compound  space group  case  theory  remark  result
orthorhombic CrMo₄W₄  Fmmm, orthorhombic  (010) slab, 18.7 Å thick layer  SG4  -  work function φ 4.3 eV
orthorhombic Al₈Co₃Cu₂  Cmmm, orthorhombic  iridium-for-cobalt substitution (8-fold site), 1 in every 6 substituted  HISS  -  D(E) averaged from about 0.4 eV below to about 0.4 eV above E_F 0.220 states/eV per atom
tetragonal Fe₁₆Pt₁₅Sb  I4/mmm, tetragonal  -  DFT (LDA)  -  D(E) averaged from about 0.4 eV below to about 0.4 eV above E_F 0.813 states/eV per atom; spin polarisation in the vicinity of the Fermi level -45.43 %; maximum spin magnetic moment on a single atom 2.918 Bohr magnetons
monoclinic S₄Se₂Sn₂Zr  C2/m, monoclinic  -  rVV10  doubtful: the gap is so narrow that the bands may be crossed or inverted  calculated bandgap energy 0.1 eV